Simulation summary

1. Zr5Sb3As (space group P63/mcm), Pb dopant on a Sb site (PbSb), 1 in every 12 substituted: r2SCAN+SOC (remark: doubtful: it includes the strain energy of another functional's geometry) substitution energy 0.69 eV
2. chalcopyrite GaCuSe2, Tl dopant on a Ga site (TlGa), 1 in every 8 substituted: r²SCAN substitution energy 1.30 eV
3. ordered CdS0.75Te0.25 (space group Pm), In dopant on a Cd site (InCd) (site 2 of 4), 1 in every 16 substituted: SOGGA11 (remark: doubtful: it includes the strain energy of another functional's geometry) substitution energy 1.06 eV
4. LaRhNiSi2 (space group I-4m2), Al substituting for Ni, 1 in 5: PBEsol substitution energy 0.21 eV